DFT results

1. Mg on Ga's site with added H near the interface of amorphous SiO2 on amorphous InGaZnO4 (model 2), 3.9 Å into the amorphous InGaZnO4 from interface 1: DFT (r2SCAN) (remark: one site in one model; the glass itself may hold the carrier; the same calculation in HSE06 missed its lab check) (+2/0) charge transition level above the VBM of amorphous InGaZnO4 0.08 eV